Simulation summary

With r²SCAN+SOC, we obtain for LaMg₅ (space group F-43m) a formation energy per atom of -0.03 eV atom⁻¹.
Calculations on Al₄Co₂IrPt (space group R-3m) with HSE06 yield a formation energy per atom of -0.95 eV atom⁻¹.
With RPA@r²SCAN, we obtain for CuMoNi₂ (space group I4/mmm) a formation energy per atom of 0.10 eV atom⁻¹.
Calculations on BRu₆ScTi (space group P4/nmm) with GGA-PBEsol yield a formation energy per atom of -0.26 eV atom⁻¹.
With MACE-MPA-0 (machine-learned potential), we obtain for Al₄As₂NSb (space group R3m) a formation energy per atom of -0.31 eV atom⁻¹.
Calculations on HgPd₂Pt₅ (space group I4/mmm) with HSE06 yield a formation energy per atom of -0.06 eV atom⁻¹.
Calculations on CdPb₂S₂Se₂Sn (space group Pm) with LDA (remark: doubtful: it includes the strain energy of another functional's geometry) yield a formation energy per atom of -0.58 eV atom⁻¹.
Calculations on CrPt₁₂Zn₃ (space group P4/mmm) with r²SCAN (remark: doubtful: it includes the strain energy of another functional's geometry) yield a formation energy per atom of -0.36 eV atom⁻¹.
With GGA-PBEsol, we obtain for AlS₂Sc₄Se (space group P2/m) a formation energy per atom of -1.45 eV atom⁻¹.
With HSE06, we obtain for Ca₂CuNi₃SiSn (space group P3m1) a formation energy per atom of -0.37 eV atom⁻¹.
With GGA-PBEsol, we obtain for UPd2Al3 (space group P6/mmm) (remark: not the ground state) a formation energy per atom of -0.52 eV atom⁻¹.
Calculations on Al₃CoIrNiZr₃ (space group P-6) with LAK (remark: doubtful: it includes the strain energy of another functional's geometry) yield a formation energy per atom of -0.70 eV atom⁻¹.
Calculations on Mg₄Pd₃Zn (space group R-3m) with r²SCAN yield a formation energy per atom of -0.57 eV atom⁻¹.
Calculations on PbGeSi4N8 (space group I-4) with HSE06 (remark: doubtful: two programs disagree under PBEsol) yield a formation energy per atom of -0.52 eV atom⁻¹.
With GGA-PBEsol, we obtain for CoFe₃NiPt (space group P4mm) a formation energy per atom of -0.04 eV atom⁻¹.
Calculations on Ir₂MnNiTa₂Zn₂ (space group P-4m2) with PET-OMat-S (machine-learned potential) yield a formation energy per atom of -0.37 eV atom⁻¹.
Calculations on AlB₄Ga (space group Fddd) with GGA-PBEsol yield a formation energy per atom of 0.14 eV atom⁻¹.
With HSE06, we obtain for Ti2SnSe6 (space group C2/m) (remark: doubtful: it includes the strain energy of another functional's geometry) a formation energy per atom of -0.95 eV atom⁻¹.
With GGA-PBEsol, we obtain for Fe₇Ni (space group Cmmm) a formation energy per atom of 0.01 eV atom⁻¹.
With r²SCAN, we obtain for MnS₂Te₂Zn₃ (space group R-3m) a formation energy per atom of -0.49 eV atom⁻¹.
Calculations on Cs₂Te₅ (space group C2/m) with MS1 yield a formation energy per atom of -0.64 eV atom⁻¹.
With GGA-PBEsol, we obtain for Al₅Cu₄Ta (space group P4/mmm) a formation energy per atom of -0.18 eV atom⁻¹.
With r²SCAN, we obtain for Sc4C2SbAs (space group P-6m2) a formation energy per atom of -0.97 eV atom⁻¹.
With r²SCAN, we obtain for ZrFeNi6 (space group P4/mmm) a formation energy per atom of -0.22 eV atom⁻¹.
Calculations on Mo2Ni (space group I4/mcm) with LDA (remark: doubtful: it includes the strain energy of another functional's geometry) yield a formation energy per atom of 0.06 eV atom⁻¹.
Calculations on HgKRbSb (space group P-3m1) with WC (remark: doubtful: it includes the strain energy of another functional's geometry) yield a formation energy per atom of -0.32 eV atom⁻¹.
With BLYP, we obtain for C₂Mn₅ (space group C2/c) (remark: doubtful: it includes the strain energy of another functional's geometry) a formation energy per atom of -0.02 eV atom⁻¹.
With rev-vdW-DF2, we obtain for VReSe3Te (space group Pm) a formation energy per atom of -0.45 eV atom⁻¹.
Calculations on BiPd₃ (space group I4/mmm) with GGA-PBEsol yield a formation energy per atom of -0.24 eV atom⁻¹.
Calculations on CdZn4O5 (space group I4/mmm) with GGA-PBEsol yield a formation energy per atom of -1.27 eV atom⁻¹.
With PET-OMat-S (machine-learned potential), we obtain for BiSbTi₂ (space group R-3m) a formation energy per atom of -0.14 eV atom⁻¹.
Calculations on CeYAg4In2 (space group P4/mmm) with SOGGA11 (remark: doubtful: it includes the strain energy of another functional's geometry) yield a formation energy per atom of -0.22 eV atom⁻¹.